Calculated properties

r²SCAN gives orthorhombic YSc2RhIn3Ge2 (Amm2) a reflectivity (450 nm) of 53 %, a reflectivity (550 nm) of 50 %, a reflectivity (633 nm) of 49 % and a reflectivity (650 nm) of 49 %. r²SCAN gives orthorhombic Y5ScIn6 (Immm) a reflectivity (450 nm) of 60 %, a reflectivity (550 nm) of 59 %, a reflectivity (633 nm) of 59 % and a reflectivity (650 nm) of 59 %.